DFT results

According to r2SCAN+rVV10+SOC, trigonal ordered ZnSe0.5Te0.5 in P3m1 has a heat of formation of -0.64 eV per atom.
According to HSE, tetragonal AuMn2Ge in P4/mmm has a heat of formation of -0.20 eV per atom.